Computed values

crystal, case, method, remark, result
amorphous indium zinc oxide with an atomic In:Zn ratio of 5:1, "In atom (bonded to 5 O; 2.84 Å from the defect) at interstitial H (charge -1; as H on metal; nearest metals In at 1.8 Å, In at 2.2 Å, In at 2.8 Å, In at 3.0 Å and In at 3.3 Å)", r²SCAN, "such values missed their lab check, which had only other elements; a learned potential made the glass; the structure isn't a minimum in HSE06; usually not the lowest form at this charge", quadrupole coupling C_Q of ¹¹⁵In 269 MHz; field-gradient asymmetry η 0.38
amorphous indium gallium oxide with an atomic In:Ga ratio of 2:1, "In atom (bonded to 6 O at 2.15 to 2.41 Å), defect-free, melt-quenched sample 8", r²SCAN, "such values missed their lab check, which had only other elements; a learned potential made the glass", quadrupole coupling C_Q of ¹¹⁵In -146 MHz; field-gradient asymmetry η 0.65
amorphous In-Ga-Zn oxide (In:Ga:Zn = 10:1:1), "In atom (bonded to 6 O at 2.09 to 2.35 Å), defect-free, quenched sample 7", r²SCAN, "such values missed their lab check, which had only other elements; a learned potential made the glass", quadrupole coupling C_Q of ¹¹⁵In 234 MHz; field-gradient asymmetry η 0.71
amorphous indium zinc oxide with an atomic In:Zn ratio of 1:3, "In atom (with a share of the trapped electrons; neighbours O at 2.14, 2.15, 2.26 and 2.42 Å; nearest metal In at 2.84 Å; 2.02 Å from the defect) at an O vacancy holding one H (charge -1; as H on metal; the missing O was bonded to 3 In and 1 Zn; nearest metals In at 1.6 Å, In at 2.0 Å, Zn at 2.3 Å, In at 2.7 Å and In at 3.6 Å)", LAK on r²SCAN geometries, "such values missed their lab check, which had only other elements; a learned potential made the glass; it may ionize in a larger cell; metals trap two of the electrons, and in HSE06 such forms are almost never as stable as charge +1; the sign means little, as η is near 1", quadrupole coupling C_Q of ¹¹⁵In 222 MHz; field-gradient asymmetry η 0.91
"In-Ga-Zn oxide (amorphous, 3:1:1 metal atomic ratio)", "In atom (bonded to 6 O; to 5 O without the defect; 2.61 Å from the defect) at interstitial H (charge +1; as a hydroxyl; nearest metals Ga at 2.4 Å, In at 2.6 Å, Ga at 2.6 Å, In at 2.9 Å and In at 2.9 Å)", r²SCAN, "such values missed their lab check, which had only other elements; a learned potential made the glass", quadrupole coupling C_Q of ¹¹⁵In 279 MHz; field-gradient asymmetry η 0.87
amorphous In-Ga-Zn oxide (In:Ga:Zn = 4:1:1), "In atom (bonded to 5 O; 3.47 Å from the defect) at interstitial H (charge -1; as H on metal; nearest metals In at 1.8 Å, In at 3.1 Å, In at 3.4 Å, In at 3.5 Å and In at 3.5 Å)", LAK on r²SCAN geometries, "such values missed their lab check, which had only other elements; a learned potential made the glass; usually not the lowest form at this charge", quadrupole coupling C_Q of ¹¹⁵In 264 MHz
amorphous indium gallium oxide with an atomic In:Ga ratio of 1:1, "In atom (bonded to 5 O; 3.91 Å from the defect) at interstitial H (charge +1; as a hydroxyl; nearest metals Ga at 2.3 Å, Ga at 2.4 Å, Ga at 2.7 Å, Ga at 2.8 Å and In at 2.9 Å)", HSE06 on r²SCAN geometries, "such values missed their lab check, which had only other elements; a learned potential made the glass", quadrupole coupling C_Q of ¹¹⁵In 140 MHz
am-In2O3, "In atom (bonded to 6 O at 2.15 to 2.38 Å) (the lower in coupling of 2 such), defect-free, melt-quenched sample 5", HSE06 on r²SCAN geometries, "such values missed their lab check, which had only other elements; a learned potential made the glass", quadrupole coupling C_Q of ¹¹⁵In -185 MHz
amorphous In-Zn oxide (In:Zn = 1:1), "In atom (bonded to 6 O; 3.89 Å from the defect) at interstitial H (charge +1; as a hydroxyl; nearest metals Zn at 2.5 Å, Zn at 2.5 Å, Zn at 2.5 Å, In at 2.7 Å and In at 2.8 Å)", r²SCAN, "such values missed their lab check, which had only other elements; a learned potential made the glass; includes a lasting rearrangement of the glass", quadrupole coupling C_Q of ¹¹⁵In -80 MHz; field-gradient asymmetry η 0.34
"In-Ga-Zn oxide (amorphous, 5:1:3 metal atomic ratio)", "In atom (bonded to 5 O; 2.84 Å from the defect) at an O vacancy (charge 0; the missing O was bonded to 3 In and 1 Zn; nearest metals Zn at 1.7 Å, In at 2.0 Å, In at 2.2 Å, In at 2.8 Å and Zn at 3.0 Å)", HSE06 on r²SCAN geometries, "such values missed their lab check, which had only other elements; a learned potential made the glass; it may ionize in a larger cell", quadrupole coupling C_Q of ¹¹⁵In -326 MHz
am-InGaZnO4, "In atom (with a share of the trapped electrons; neighbours O at 2.17, 2.22 and 2.23 Å; nearest metal Zn at 2.58 Å; 1.42 Å from the defect) at an O vacancy with one H 2.7 Å away (charge -1; as H on metal; the missing O was bonded to 1 In and 3 Zn; the metals nearest to the vacant site are In at 1.4 Å, Zn at 2.2 Å, Zn at 2.4 Å, Zn at 3.0 Å and In at 3.2 Å)", LAK on r²SCAN geometries, "such values missed their lab check, which had only other elements; a learned potential made the glass; metals trap two of the electrons, and in HSE06 such forms are almost never as stable as charge +1; includes a lasting rearrangement of the glass", quadrupole coupling C_Q of ¹¹⁵In -299 MHz; field-gradient asymmetry η 0.42
"In-Ga-Zn oxide (amorphous, 3:2:1 metal atomic ratio)", "In atom (bonded to 4 O; to 5 O without the defect; 2.46 Å from the defect) at an O vacancy (charge +2; the missing O was bonded to 4 In; nearest metals In at 2.3 Å, In at 2.5 Å, In at 2.6 Å, In at 2.9 Å and In at 3.2 Å)", LAK on r²SCAN geometries, "such values missed their lab check, which had only other elements; a learned potential made the glass", quadrupole coupling C_Q of ¹¹⁵In -268 MHz
amorphous In-Zn oxide (In:Zn = 1:2), "In atom (bonded to 5 O; 3.85 Å from the defect) at an O vacancy holding one H (charge +1; as H on metal; the missing O was bonded to 2 In and 1 Zn; nearest metals Zn at 1.8 Å, In at 2.0 Å, In at 2.3 Å, In at 3.2 Å and Zn at 3.5 Å)", LAK on r²SCAN geometries, "such values missed their lab check, which had only other elements; a learned potential made the glass", quadrupole coupling C_Q of ¹¹⁵In 161 MHz
amorphous In-Ga oxide (In:Ga = 3:1), "In atom (bonded to 5 O and 1 H; to 5 O without the defect; 2.19 Å from the defect) at an O vacancy with one H 2.3 Å away (charge -1; as H on metal; the missing O was bonded to 3 In; the metals nearest to the vacant site are In at 1.3 Å, In at 2.0 Å, In at 2.5 Å, In at 3.7 Å and In at 3.8 Å)", HSE06 on r²SCAN geometries, "such values missed their lab check, which had only other elements; a learned potential made the glass; the structure isn't a minimum in HSE06; it may ionize in a larger cell; metals trap two of the electrons, and in HSE06 such forms are almost never as stable as charge +1", quadrupole coupling C_Q of ¹¹⁵In -128 MHz
"In-Ga-Zn oxide (amorphous, 2:3:1 metal atomic ratio)", "In atom (bonded to 5 O; 3.85 Å from the defect) at an O vacancy (charge +2; the missing O was bonded to 1 In, 2 Ga and 1 Zn; nearest metals In at 2.0 Å, Ga at 2.0 Å, Zn at 2.2 Å, Ga at 2.4 Å and Ga at 3.4 Å)", r²SCAN, "such values missed their lab check, which had only other elements; a learned potential made the glass; includes a lasting rearrangement of the glass", quadrupole coupling C_Q of ¹¹⁵In 220 MHz; field-gradient asymmetry η 0.53
amorphous In-Ga oxide (In:Ga = 1:2), "In atom (bonded to 5 O; 3.84 Å from the defect) at an O vacancy (charge +2; the missing O was bonded to 1 In and 2 Ga; nearest metals Ga at 2.1 Å, Ga at 2.2 Å, In at 2.9 Å, In at 3.3 Å and Ga at 3.4 Å)", HSE06 on r²SCAN geometries, "such values missed their lab check, which had only other elements; a learned potential made the glass", quadrupole coupling C_Q of ¹¹⁵In 272 MHz
"In-Ga-Zn oxide (amorphous, 3:1:2 metal atomic ratio)", "In atom (bonded to 4 O and 1 H; to 5 O without the defect; 2.16 Å from the defect) at an O vacancy holding one H (charge -1; as H on metal; the missing O was bonded to 3 In; nearest metals In at 1.9 Å, In at 2.2 Å, In at 2.2 Å, Zn at 3.5 Å and Zn at 3.5 Å)", HSE06 on r²SCAN geometries, "such values missed their lab check, which had only other elements; a learned potential made the glass; it may ionize in a larger cell; metals trap two of the electrons, and in HSE06 such forms are almost never as stable as charge +1; includes a lasting rearrangement of the glass; the sign means little, as η is near 1", quadrupole coupling C_Q of ¹¹⁵In -160 MHz
amorphous indium zinc oxide with an atomic In:Zn ratio of 2:1, "In atom (bonded to 6 O at 2.03 to 2.61 Å), defect-free, melt-quenched sample 8", r²SCAN, "such values missed their lab check, which had only other elements; a learned potential made the glass", quadrupole coupling C_Q of ¹¹⁵In -283 MHz; field-gradient asymmetry η 0.61
"In-Ga-Zn oxide (amorphous, 1:4:1 metal atomic ratio)", "In atom (with a share of the trapped electrons; neighbours O at 2.19 and 2.22 Å; nearest metal Ga at 3.28 Å; 2.49 Å from the defect) at an O vacancy holding one H (charge -1; as H on metal; the missing O was bonded to 1 In and 2 Ga; nearest metals Ga at 1.8 Å, Ga at 2.0 Å, In at 2.5 Å, Zn at 3.3 Å and Ga at 3.4 Å)", r²SCAN, "such values missed their lab check, which had only other elements; a learned potential made the glass; it may ionize in a larger cell; metals trap two of the electrons, and in HSE06 such forms are almost never as stable as charge +1", quadrupole coupling C_Q of ¹¹⁵In 325 MHz; field-gradient asymmetry η 0.64
amorphous In-Ga-Zn oxide (In:Ga:Zn = 1:3:6), "In atom (neighbours O at 2.05, 2.05, 2.10 and 2.17 Å; nearest metal Ga at 3.22 Å; 2.55 Å from the defect) at an O vacancy (charge +2; the missing O was bonded to 3 In and 1 Zn; nearest metals Zn at 2.4 Å, In at 2.4 Å, In at 2.5 Å, In at 2.7 Å and In at 2.9 Å)", HSE06 on r²SCAN geometries, "such values missed their lab check, which had only other elements; a learned potential made the glass; includes a lasting rearrangement of the glass", quadrupole coupling C_Q of ¹¹⁵In -251 MHz; field-gradient asymmetry η 0.80
"In-Ga-Zn oxide (amorphous, 2:1:3 metal atomic ratio)", "In atom (bonded to 3 O and 1 H; to 4 O without the defect; 1.88 Å from the defect) at an O vacancy holding one H (charge +1; as H on metal; the missing O was bonded to 2 In and 2 Zn; nearest metals Zn at 2.0 Å, In at 2.1 Å, In at 2.4 Å, Zn at 2.5 Å and Zn at 3.5 Å)", LAK on r²SCAN geometries, "such values missed their lab check, which had only other elements; a learned potential made the glass", quadrupole coupling C_Q of ¹¹⁵In 232 MHz
"In-Ga-Zn oxide (amorphous, 2:1:1 metal atomic ratio)", "In atom (neighbours O at 2.08, 2.13, 2.32, 2.37 and 2.49 Å; H at 1.77 Å; nearest metal In at 3.27 Å; 1.77 Å from the defect) at an O vacancy with one H 2.6 Å away (charge -1; as H on metal; the missing O was bonded to 3 In; the metals nearest to the vacant site are In at 1.7 Å, In at 1.8 Å, In at 2.3 Å, In at 3.1 Å and Ga at 3.4 Å)", LAK on r²SCAN geometries, "such values missed their lab check, which had only other elements; a learned potential made the glass; it may ionize in a larger cell; metals trap two of the electrons, and in HSE06 such forms are almost never as stable as charge +1", quadrupole coupling C_Q of ¹¹⁵In -358 MHz; field-gradient asymmetry η 0.60